Computed values

interstitial fluorine at the coincidence interface of NiAl(110) and wurtzite AlN(0001̄) with N termination, one impurity atom per 0.93 nm², near-coincidence match of 8:11 surface cells, in-plane rotation 12.4°, misfit accommodated by straining AlN 3.7% and -2.7% | DFT (r2SCAN) (remark: not checked against measurements; an idealized interface, with no sites tried inside the AlN; a lower, rearranged form on a fracture surface isn't counted; the conductor would break within itself first; includes a transfer of charge that parted faces wouldn't have) | free-surface segregation energy from an interstitial site in bulk NiAl (negative if bound), solute on the AlN fracture surface -2.73 eV
Ti2CN (I41/amd), Cd migration by the interstitial mechanism, an ordered alloy | RPBE on r²SCAN geometries (remark: not checked against measurements) | activation energy for migration in the [100] direction 1.98 eV | 3D migration barrier 2.30 eV | highest saddle-point energy along the Cd diffusion path relative to bulk Cd 13.29 eV | relative energy of the true interstitial configuration, referenced to the most stable configuration with the atom on a host site 1.18 eV | diffusion barrier between interstitial sites, excluding paths that rest on a host atom's site 0.81 eV